First-principles data

Within HSE06 on r2SCAN geometries, a Ga atom (bonded to 4 O; 3.50 Å from the defect) at an O vacancy holding two H (charge +2; as one H on metal and a hydroxyl; the missing O was bonded to 2 In and 1 Ga; nearest metals Ga at 1.8 Å, In at 2.4 Å, Zn at 2.9 Å, In at 3.0 Å and In at 3.7 Å) in amorphous InGaZnO4 quenched at 270 K/ps (remark: such values missed their lab check; a learned potential made the glass) is found to have a ⁷¹Ga quadrupole coupling constant (C_Q) of 23.2 MHz.